{"compound": "HfRh2Cu", "space_group": "P4/mmm", "method": "RPA@PBEsol", "remark": "doubtful: it includes the strain energy of another functional's geometry", "enthalpy of formation [eV atom⁻¹]": -0.67}
{"compound": "Cu3PtNi2 intermetallic", "space_group": "P3m1", "method": "PET-OMat-S (machine-learned potential)", "V/N [A^3/atom]": 12.3}